{"formula": "CNa6Se", "sg": "Pmmm", "xc": "PBE+D3", "density of states within about 0.2 eV of the Fermi energy [states/eV per atom]": 0.297}
{"formula": "Nb2ReMoS8", "case": "sheet", "xc": "LDA", "density of states within about 0.2 eV of the Fermi energy [states/eV per atom]": 0.312}
{"formula": "NiPd2PtSi4", "sg": "Pm", "case": "-1% biaxial strain in the (001) plane", "xc": "PBEsol", "density of states within about 0.2 eV of the Fermi energy [states/eV per atom]": 0.288}
{"formula": "Se4SnZr", "case": "free-standing 2D crystal", "xc": "PBEsol", "density of states within about 0.2 eV of the Fermi energy [states/eV per atom]": 0.203}
{"formula": "RuCoNiSi6", "sg": "P3m1", "case": "-1.5% biaxial strain in the (0001) plane", "xc": "LDA", "density of states within about 0.2 eV of the Fermi energy [states/eV per atom]": 0.374}
{"formula": "In2NSb", "sg": "P3m1", "xc": "r2SCAN", "remark": "doubtful", "density of states within about 0.2 eV of the Fermi energy [states/eV per atom]": 0.235, "mean carrier speed at the Fermi energy [10⁵ m/s]": 8.917}
{"formula": "CoFe2Pd", "sg": "P4/mmm", "xc": "PBE", "density of states within about 0.2 eV of the Fermi energy [states/eV per atom]": 0.722, "mean carrier speed at the Fermi energy [10⁵ m/s]": 3.333, "degree of spin polarisation around EF [%]": -60.46, "largest single-site spin moment (m_max) [Bohr magnetons]": 2.866}
{"formula": "PtNi3Ge2Si2", "sg": "Pm", "xc": "r2SCAN", "density of states within about 0.2 eV of the Fermi energy [states/eV per atom]": 0.288}
{"formula": "Co3Fe2Pt3", "sg": "P-4m2", "case": "+2.4% uniaxial strain along [001], other dimensions held", "xc": "PBEsol", "density of states within about 0.2 eV of the Fermi energy [states/eV per atom]": 0.861, "degree of spin polarisation around EF [%]": -58.82, "largest single-site spin moment (m_max) [Bohr magnetons]": 3.050}
{"formula": "BaFeO3", "sg": "Pm-3m", "case": "on the lattice of SrFeO3", "xc": "r2SCAN", "density of states within about 0.2 eV of the Fermi energy [states/eV per atom]": 0.175, "degree of spin polarisation around EF [%]": 10.45, "largest single-site spin moment (m_max) [Bohr magnetons]": 3.271}
{"formula": "Ge2Ni2Sr", "sg": "I4/mmm", "case": "+1% uniaxial strain along [001]", "xc": "PBE", "density of states within about 0.2 eV of the Fermi energy [states/eV per atom]": 0.638, "strain-induced change in total energy [meV per atom]": 0.358, "uniaxial tensile stress (negative in compression) [GPa]": 0.611}
{"formula": "N2NbRu", "sg": "Pmm2", "xc": "PBEsol", "density of states within about 0.2 eV of the Fermi energy [states/eV per atom]": 0.496, "mean carrier speed at the Fermi energy [10⁵ m/s]": 3.497}